compound & system & method & remark & ¹⁷O QCC (C_Q) [MHz] \\
\hline
amorphous InGaZnO4 (a-InGaZnO4) & O atom (bonded to 3 In and 1 Ga at 2.07 to 2.27 Å), quenched, defect-free, sample ID 8 & LAK on r2SCAN geometries & such values missed their lab check; a learned potential made the glass & -2.21 \\